Calculated properties

Q: What does HSE06 hybrid DFT give for Sr2Ag2Bi2Se3S3 (No. 2) (periodic 2/2 multilayer)?
A: The ΔHf is -0.9 eV atom⁻¹.

Task: estimate the PBEsol+DMFT result for ZrTiSi (No. 129) (periodic 1/1 multilayer).
Answer: largest long-lived d-shell local moment in the paramagnetic state 0.194 Bohr magnetons, maximum short-time (τ = 0) d-shell moment 1.638 Bohr magnetons and quasiparticle mass renormalization 1.132

Q: What does HSE06+BSE give for NaCaCl3 (No. 161)?
A: The binding energy of the first direct exciton is 0.904 eV, the E_opt (first bright exciton) is 5.999 eV and the refractive index at 589 nm including excitonic effects is 1.764.

Task: estimate the GGA-PBEsol result for ordered Os4Al0.5Ga0.5 (No. 85) (periodic 2/2 multilayer).
Answer: ΔHf 0.2 eV atom⁻¹